## YHfZr2N4 in R3m
DFT-r2SCAN results
B<sub>0</sub>: 242 GPa

## Bi₂SnMg in I4̄2d, tetragonal, (102)-oriented surface
r²SCAN+rVV10 results
surface formation energy: 0.51 J m-2

## Zr2Si in I4/mcm
DFT-r2SCAN results
mass per unit volume: 6.01 g/cm³
E<sub>coh</sub> per atom: 6.18 eV per atom
density of states at the Fermi energy: 0.439 per eV per atom
experiment: density 5.96 g/cm³ (C16 tetragonal)

## alpha-PtO2 in P-3m1, P on O's site
the study of a defect (r²SCAN+rVV10, against HSE06's band edges) results
mid-gap defect formation energy in the most favourable chemical-potential limit: 7.70 eV

## NaLiBi<sub>2</sub> in P4/mmm, tetragonal
DFT-r2SCAN results
net spin moment: 0.00 μB per atom

## AlCu₄Ce in Cmmm, orthorhombic
DFT-PBEsol results
B<sub>0</sub>: 116 GPa

## MgHgZn2Se4 in I-4, (001) surface
r²SCAN+rVV10 results
surface formation energy: 0.50 J m-2

## Ba<sub>3</sub>CuGa<sub>2</sub> in C2/c, monoclinic
DFT-r2SCAN results
cell volume per atom: 33.3 Å^3/atom

## Ruddlesden-Popper Eu<sub>3</sub>Ti<sub>2</sub>O<sub>7</sub>
DFT-r2SCAN results
remark: the magnetic order is undecided
net spin moment: 1.74 μB per atom

## Ti<sub>4</sub>MoIr<sub>3</sub> in I4/mmm, tetragonal
DFT-r2SCAN results
cell volume per atom: 14.9 Å^3/atom

## LaZnGa<sub>3</sub> (101) surface in I4mm, tetragonal
DFT-r2SCAN results
surface formation energy: 1.12 J m-2

## Cd8Te7S in F-43m, (331) surface
DFT-r2SCAN results
surface formation energy: 0.36 J m-2

## Ti<sub>3</sub>InO (221) surface in Pm-3m, cubic
DFT-r2SCAN results
electron work function: 3.91 eV

## Sc3FeGe3 in C2/m
DFT-r2SCAN results
net spin moment: 0.00 μB per atom

## Cu2MgSiTeSe3 in Pmn21
r²SCAN+rVV10 results
cell volume per atom: 23.0 Å^3/atom

## Ti<sub>6</sub>Mn<sub>5</sub>Al (001) surface in Immm, orthorhombic
DFT-r2SCAN results
surface formation energy: 1.84 J m-2

## HfCuGe in I4/mmm, tetragonal
DFT-PBEsol results
cell volume per atom: 15.6 Å^3/atom

## Zr<sub>4</sub>N in Cmce, orthorhombic, As<sub>i</sub>
DFT-r2SCAN results
binding energy (BE) of one additional As atom: 1.09 eV
effective volume of one added arsenic atom: 22.4 Å^3
change in total cell magnetisation on addition of one arsenic atom: 0.00 μB

## KY<sub>7</sub>Mo<sub>8</sub>F<sub>48</sub> in P-1, triclinic
r²SCAN+U results
remark: the magnetic order is undecided
largest local moment: 1.74 μB
volume magnetization μ<sub>0M</sub>: 0.24 T
energy gain of the FM state over the most stable alternative spin configuration: 0.0 meV per magnetic atom

## GeSi<sub>3</sub> in P-4m2, tetragonal
DFT-HSE06 results
calculated minimum vertical gap between the valence and conduction bands: 1.20 eV
calculated energy gap including spin-orbit interaction: 0.88 eV

## GdO(NO3) in Aem2
DFT-HSE06 results
calculated bandgap energy: 4.75 eV

## BaPt<sub>2</sub>O<sub>6</sub> in P-31m, trigonal
r²SCAN+rVV10 results
E<sub>form</sub>: -1.18 eV per atom

## CsSb4O6I in P6/mmm
DFT-HSE06 results
calculated bandgap energy: 3.29 eV

## SbSe<sub>2</sub> in C2/m, monoclinic
HSE06+D3 results
net spin moment: 0.00 μB per atom

## strontium magnesium tetrafluoride (010) surface in Cmc2<sub>1</sub>, orthorhombic
r²SCAN+rVV10 results
electron affinity E<sub>ea</sub> calculated with a semilocal XC functional: 1.13 eV
VBM depth below vacuum (semi-local functional): 8.88 eV

## YNiIn<sub>2</sub> (021) surface in Cmcm, orthorhombic, non-spin-polarized
DFT-r2SCAN results
electron work function: 3.80 eV

## germanium ditelluride (01-12) surface in P-3m1, trigonal
r²SCAN+rVV10 results
surface formation energy: 0.34 J m-2

## Al4B6O15 in R3, (40-41) surface
DFT-r2SCAN results
remark: may be polar
surface formation energy: 1.41 J m-2

## CaGdAl<sub>4</sub> in F-43m, cubic
DFT-r2SCAN results
shear modulus: 55 GPa
Young's modulus of elasticity: 132 GPa

## Ba<sub>2</sub>Ir<sub>3</sub>O<sub>10</sub> in C2/m, monoclinic
DFT-r2SCAN results
mass per unit volume: 8.59 g/cm³
ΔE vs. competing phases: 28 meV/atom
E<sub>coh</sub> per atom: 5.08 eV per atom
density of states at the Fermi energy: 0.17 per eV per atom

## RhHf<sub>7</sub>Ti<sub>16</sub>O<sub>48</sub> in P1, triclinic
DFT-HSE06 results
calculated bandgap energy: 2.05 eV

## Au<sub>3</sub>F<sub>8</sub> in P2<sub>1</sub>/c, monoclinic
r²SCAN+D4 results
remark: the magnetic order is undecided
largest local moment: 0.57 μB
volume magnetization μ<sub>0M</sub>: 0.07 T
energy gain of the FM state over the most stable alternative spin configuration: 0.0 meV per magnetic atom